DFT results

We ran r²SCAN+rVV10 on monolayer AgLaP₂Se₆ with a CuInP₂S₆-type structure (polarization down, relaxed from polar initial positions) (remark: not checked against measurements; another form is lower than the polar one) and found that its shortest La–Se bond length for 6-coordinate La is 3.03 Å, its longest La–Se contact around La in 6-fold coordination is 3.06 Å, its shortest Ag–Se bond length for 6-coordinate Ag is 2.73 Å and its longest Ag–Se contact around Ag in 6-fold coordination is 3.18 Å.